LDA predicts that PtCrO2 in R-3m (remark: not the ground state; doubtful) has an electronic DOS in a window of about ±0.2 eV centered on the Fermi energy of 0.251 states/eV per atom and a spin polarization P close to the Fermi level of 19.93 %.
PBE gives HfZr3CN3 in Amm2, orthorhombic ([001] axis strained uniaxially by -2.4%) an electronic DOS in a window of about ±0.2 eV centered on the Fermi energy of 0.268 states/eV per atom, a total energy per atom referenced to zero strain of 11.96 meV per atom and a uniaxial tensile stress (negative in compression) of -13.64 GPa.
r2SCAN gives ordered TaSi0.5Ge0.5 in Immm, orthorhombic an electronic DOS in a window of about ±0.2 eV centered on the Fermi energy of 0.439 states/eV per atom and a Fermi velocity averaged over the Fermi surface of 7.196 10⁵ m/s.
PBE gives RuB4 in Pnnm, orthorhombic ([100] axis strained uniaxially by +1.2%) an electronic DOS in a window of about ±0.2 eV centered on the Fermi energy of 0.262 states/eV per atom, a total energy per atom referenced to zero strain of 0.989 meV per atom and a uniaxial tensile stress (negative in compression) of 2.926 GPa.
PBE gives rock-salt BP an electronic DOS in a window of about ±0.2 eV centered on the Fermi energy of 0.370 states/eV per atom, a Fermi velocity averaged over the Fermi surface of 11.20 10⁵ m/s and an E − E_ZB of 1063 meV per atom.
rev-vdW-DF2 gives CsCl-type RuAl (+1% isotropic strain within the (111) plane) an electronic DOS in a window of about ±0.2 eV centered on the Fermi energy of 0.817 states/eV per atom, a Fermi velocity averaged over the Fermi surface of 5.431 10⁵ m/s, a total energy per atom referenced to zero strain of 3.450 meV per atom and a ⟨σ_∥⟩ (tension positive) of 3.968 GPa.
r2SCAN+rVV10 predicts that Bi2SbTe3 in P-3m1, trigonal (-1.6% isotropic strain within the (0001) plane) has an electronic DOS in a window of about ±0.2 eV centered on the Fermi energy of 0.688 states/eV per atom.
LDA gives TiAg3 in Pm-3m, cubic an electronic DOS in a window of about ±0.2 eV centered on the Fermi energy of 1.462 states/eV per atom, a Fermi velocity averaged over the Fermi surface of 2.299 10⁵ m/s, a spin polarization P close to the Fermi level of 49.26 % and a largest local spin magnetic moment μ_spin of 0.994 μB.
r2SCAN predicts that La6PbSn in P4/mmm has an electronic DOS in a window of about ±0.2 eV centered on the Fermi energy of 1.327 states/eV per atom.
Experiment gives ZrC (Fm-3m) a shear modulus of 170 GPa (single crystal), a Young's modulus of 400 GPa (298 K), a C11 of 472 GPa (cubic, single crystal, 298 K) and a C12 of 98.7 GPa (single crystal, 298 K, carbon-deficient, ZrC0.89 to ZrC0.94). PBE predicts that cubic ZrC has an electronic DOS in a window of about ±0.2 eV centered on the Fermi energy of 0.153 states/eV per atom, a Fermi velocity averaged over the Fermi surface of 5.657 10⁵ m/s, an isotropic shear modulus μ (Hill approximation) of 166.1 GPa, a Young's modulus (Voigt–Reuss–Hill average) of 401.5 GPa, a C11 of 471.1 GPa and a C12 of 109.1 GPa.
LAK gives RuNi2Si in Fm-3m an electronic DOS in a window of about ±0.2 eV centered on the Fermi energy of 0.948 states/eV per atom and a Fermi velocity averaged over the Fermi surface of 1.995 10⁵ m/s.
PBEsol gives AlBSb2 in R3m, rhombohedral an electronic DOS in a window of about ±0.2 eV centered on the Fermi energy of 0.078 states/eV per atom.
RPBE predicts that FeCo2Ni in Pmm2, orthorhombic has an electronic DOS in a window of about ±0.2 eV centered on the Fermi energy of 0.832 states/eV per atom, a Fermi velocity averaged over the Fermi surface of 3.157 10⁵ m/s, a spin polarization P close to the Fermi level of -64.96 % and a largest local spin magnetic moment μ_spin of 2.658 μB.
PBEsol predicts that Ag3Cu2NiSn2 in Pm has an electronic DOS in a window of about ±0.2 eV centered on the Fermi energy of 0.358 states/eV per atom.
rVV10 predicts that In3Ge2 in R-3m, rhombohedral has an electronic DOS in a window of about ±0.2 eV centered on the Fermi energy of 0.489 states/eV per atom.
SCAN predicts that Ta6GaPb in Pm-3, cubic (using the V6GaPb cell parameters) has an electronic DOS in a window of about ±0.2 eV centered on the Fermi energy of 1.084 states/eV per atom.
vdW-DF2 predicts that NiIn2SnO6 in P-6m2 has an electronic DOS in a window of about ±0.2 eV centered on the Fermi energy of 0.132 states/eV per atom.
PBEsol gives ScCo3B2 in P6/mmm, hexagonal an electronic DOS in a window of about ±0.2 eV centered on the Fermi energy of 0.554 states/eV per atom.
PW91 predicts that SiIn in Pm-3m, cubic has an electronic DOS in a window of about ±0.2 eV centered on the Fermi energy of 0.514 states/eV per atom and a Fermi velocity averaged over the Fermi surface of 12.96 10⁵ m/s.
LDA predicts that Nb2CN in P4/mmm (+1% biaxial strain in the (001) plane) has an electronic DOS in a window of about ±0.2 eV centered on the Fermi energy of 0.450 states/eV per atom and a Fermi velocity averaged over the Fermi surface of 7.827 10⁵ m/s.
PBE gives NbRuO4 in Cmmm, orthorhombic (+1% isotropic strain within the (010) plane) an electronic DOS in a window of about ±0.2 eV centered on the Fermi energy of 0.685 states/eV per atom.
LAK predicts that In2GaSe3 in Immm, orthorhombic has an electronic DOS in a window of about ±0.2 eV centered on the Fermi energy of 0.281 states/eV per atom.
PBEsol predicts that B20 NiSi in P213, cubic has an electronic DOS in a window of about ±0.2 eV centered on the Fermi energy of 0.327 states/eV per atom.
PBEsol gives CSi3 in P3m1, trigonal ((0001) in-plane biaxial strain of +1%, no out-of-plane cell relaxation) an electronic DOS in a window of about ±0.2 eV centered on the Fermi energy of 0.185 states/eV per atom, a total energy per atom referenced to zero strain of 1.649 meV per atom and a ⟨σ_∥⟩ (tension positive) of 2.343 GPa.